First-principles data

Formula	Symmetry	Functional	Result
TlYV$_2$O$_8$	I$\bar{4}$m2	r²SCAN	E$_f$ -2.5 eV atom⁻¹
Ga2Te5	C2/m	r²SCAN+rVV10	band gap pressure coefficient -137 meV/GPa; calculated band gap volume deformation potential 2.61 eV; calculated direct-gap volume deformation potential a$_V$ 2.87 eV; bulk modulus 19.1 GPa
Ho$_2$S$_3$ (holmium sesquisulfide)	Pnma	r²SCAN	Pugh's ductility index (B/G) 1.85; longitudinal acoustic velocity 4.74 km s⁻¹; transverse sound velocity 2.66 km s⁻¹; average sound speed v$_{avg}$ 2.96 km s⁻¹; Debye temperature (Θ$_D$) 318 K; κ$_{min}$ 0.73 W/m-K
Na$_3$Ca$_2$TaO$_6$	Fddd	r²SCAN	energy separation between the two highest valence bands 0.00 eV
Tl$_2$HgSiS$_4$	I$\bar{4}$2m	r²SCAN+rVV10	electron eff. mass (ab plane) 0.99 m_0; electron effective mass m$_e$* along the c direction 0.23 m_0
SrMg2P2	P-3m1	r²SCAN+SOC	VB split-off energy 0.062 eV; VB spin splitting 0.00 meV; linear-in-k valence-band spin-splitting parameter 0.00 eV Å; conduction-band spin splitting Δ$_c$ 0.00 meV; k-linear conduction-band spin-splitting coefficient 0.00 eV Å
SrAgF6	P-1	r²SCAN shifted to the HSE06 gap	calculated absorption onset energy minus bandgap 0.14 eV; threshold energy for direct absorption of 10 per micrometer 2.50 eV; α$_{direct}$ at λ = 589 nm 0.00 per μm; ideal solar cell efficiency for a 0.5 μm thick absorber with direct absorption only 15.3 %
K$_2$ReBr$_4$F$_2$	C2/m	r²SCAN+rVV10	minimum Re–F interatomic distance 1.96 angstrom; minimum Re–Br interatomic distance 2.52 angstrom; minimum K–F interatomic distance 2.68 angstrom